Calculated properties

Formula	System	Functional	Remark	log10 uptake rate on W(110) minus log10 uptake rate on SiOCH at 150 °C	log10 uptake rate on W(110) minus log10 uptake rate on SiOCH at 250 °C	log10 uptake rate on W(110) minus log10 uptake rate on SiOCH at 350 °C
uncovered W(110) compared with a SiOCH surrogate, methylated amorphous SiO₂ carrying 2.8 Si-bound CH₃ and 1.4 OH per nm²	initial uptake of tetrakis(dimethylamido)hafnium after the inhibitor acetic acid (100 Pa; a full layer wherever it stays), precursor supplied at 10 Pa	transition-state theory on optB88-vdW//r2SCAN+rVV10 (no better than guessing on published processes)	r2SCAN+rVV10 missed its lab check on sticking probabilities; first steps on ideal surfaces, not a film's selectivity; one patch of a glass that a learned potential made; the slab may have a lower form; this approach missed its lab check on selectivity; uptake on SiOCH is rough; uptake on W(110) is rough	-30.4	-24.8	-21.1